cleavage of SiH3N(C(CH3)(NCH(CH3)2))(CH(CH3)2)* into N,N'-diisopropylacetamidinate (iPr-amd*) and SiH3* on Ni/Si-terminated NiSi(010) in the b < a < c setting, iPr-amd: N,N'-diisopropylacetamidinate by RPBE//rev-vdW-DF2 (remark: a lower, chelated state may have been missed; the surface itself rearranges; the barrier may be too low, as DFT didn't follow the whole path; may include a sideways shift of the top layer, which this method favours) => activation barrier relative to the adsorbed reactant 0.43 eV
SiBr2N(CH3)2(ads) → N(CH3)2(ads) + SiBr2(ads) on C54-TiSi2(131), Si/Ti-terminated, Miller indices referred to axes a < b < c by optB88-vdW//rev-vdW-DF2 (remark: the same calculation in rev-vdW-DF2 missed its lab check; a bond is so stretched that an adsorbate may be little more than its pieces; only an estimate, as no saddle converged; a reactant or product has no intact minimum; further bonds break past the saddle) => activation barrier relative to the adsorbed reactant 0.73 eV
RuCl4* dissociating into RuCl3* and Cl* on Ru/Si-terminated RuSi (CsCl type) (110) precovered with 16.5 Ru per square nanometre, 0.97 nm² of surface per periodic cell by r2SCAN+rVV10//rev-vdW-DF2 (remark: the same calculation in rev-vdW-DF2 missed its lab check on clean surfaces' barriers; the program warned about an electronic state; an adsorbed state may be short-lived; it may split as it lands; may be bound too weakly, as this method favours another spin) => activation barrier relative to the adsorbed reactant 0.07 eV
the reaction CH3C(O)2CHC(CH3)O* → acac* + O* on Ir(100), acac: acetylacetonate by r2SCAN+rVV10//rev-vdW-DF2 (remark: the same calculation in rev-vdW-DF2 missed its lab check) => activation barrier relative to the adsorbed reactant 0.17 eV
MoO2I2* → MoO2I* + I* on Mo(321) precovered with 5.4 Si/nm², 1.11 nm² of surface per periodic cell by RPBE//rev-vdW-DF2 (remark: it may split as it lands) => activation barrier relative to the adsorbed reactant 0.31 eV
surface reaction SiHCl3* → SiHCl2* + Cl* over Si-terminated Mo3Si(110) with a preadsorbed Cl density of 8.9 per nm², 1.35 nm² of surface per periodic cell by optB88-vdW//rev-vdW-DF2 (remark: the same calculation in rev-vdW-DF2 missed its lab check on clean surfaces' barriers; the saddle has no imaginary mode on a rigid slab; the surface itself rearranges; the layer rearranges into a higher form than its reference, and a lower one may exist; DFT didn't follow the whole path; the saddle is mainly another motion than the bond's breaking) => activation barrier relative to the adsorbed reactant 3.42 eV, TS energy vs. gas-phase reactant 3.04 eV
O2(ads) → 2 O(ads) on Rh(211) covered with 2.8 CH2CHCH2 nm⁻², 1.07 nm² of surface per periodic cell by optB88-vdW//rev-vdW-DF2 (remark: the same calculation in rev-vdW-DF2 missed its lab check on clean surfaces' barriers) => activation barrier relative to the adsorbed reactant 0.24 eV, transition-state destabilization relative to the clean surface, both energies referenced to the gas (positive = less stable) 0.28 eV
the reaction Ni(CH2CHCH2)2* → Ni(CH2CHCH2)(CH2CCH2)* + H* on Ni-terminated δ-Ni2Si(100) (axes b < a < c) precovered with 22.9 Ni per nm², 1.05 nm² cell by optB88-vdW//rev-vdW-DF2 (remark: the same calculation in rev-vdW-DF2 missed its lab check on clean surfaces' barriers; close to its periodic image, so may depend on the cell's size; an adsorbed state may be short-lived; the program warned about an electronic state; only an estimate, as no saddle converged) => activation barrier relative to the adsorbed reactant 1.10 eV
reaction Co(tmeda)Cl2* → Co(CH3N(CH2)CH2CH2N(CH3)CH3)Cl2* + H* on Co/Si-terminated CoSi(100) precovered with 14.1 Si per nm², 1.56 nm² cell, tmeda: tetramethylethylenediamine by optB88-vdW//rev-vdW-DF2 (remark: the same calculation in rev-vdW-DF2 missed its lab check on clean surfaces' barriers; the surface itself rearranges; an adsorbed state may be short-lived) => activation barrier relative to the adsorbed reactant 1.60 eV
reaction AlH2(acac)* → AlH(acac)* + H* on Al-terminated NiAl(100), acac: acetylacetonate by RPBE//rev-vdW-DF2 (remark: a bond is so stretched that an adsorbate may be little more than its pieces) => activation barrier relative to the adsorbed reactant 0.33 eV
the reaction Zn(hfac)* → Zn* + hfac* on Cu(111), hfac: hexafluoroacetylacetonate by rev-vdW-DF2 (remark: this method missed its lab check; only an estimate, as no saddle converged) => activation barrier relative to the adsorbed reactant 1.13 eV
fragmentation of acac* into CH3CCHC(CH3)O* and O* on the Al-terminated (10-11) surface of Ni2Al3, acac: acetylacetonate by optB88-vdW//rev-vdW-DF2 (remark: the same calculation in rev-vdW-DF2 missed its lab check) => activation barrier relative to the adsorbed reactant 0.17 eV
loss of one H atom from adsorbed CCHNH2 to the Co/Si-terminated CoSi2(110) surface, leaving CCHNH* and H* by RPBE//rev-vdW-DF2 => activation barrier relative to the adsorbed reactant 1.28 eV
reaction HfF* → Hf* + F* on the Hf/N-terminated HfN(100) surface by optB88-vdW//rev-vdW-DF2 (remark: the same calculation in rev-vdW-DF2 missed its lab check) => activation barrier relative to the adsorbed reactant 1.18 eV
RuF5* → RuF4* + F* on the Al-terminated RuAl(100) surface with 4.7 C2H5/nm² preadsorbed, 1.07 nm² of surface per periodic cell by r2SCAN+rVV10//rev-vdW-DF2 (remark: the same calculation in rev-vdW-DF2 missed its lab check on clean surfaces' barriers; the layer rearranges into a higher form than its reference, and a lower one may exist; it may split as it lands) => activation barrier relative to the adsorbed reactant 1.02 eV
the reaction SiH2Cl2* → SiHCl2* + H* on Si-terminated TaSi2(10-12) precovered with 9.2 Cl per nm², 1.53 nm² cell by rev-vdW-DF2 (remark: this method missed its lab check on clean surfaces' barriers; the surface itself rearranges; the layer rearranges into a lower form than its reference; it may split as it lands; the layer has a lower arrangement that the search missed; the barrier may be too high, as the path starts above the reactants' lowest state; counts from the reactant's rearranged layer; the top may be too high, as its layer is in a higher form than the reactant's; may include a further rebuilding of the surface; the layer is metastable) => activation barrier relative to the adsorbed reactant 2.43 eV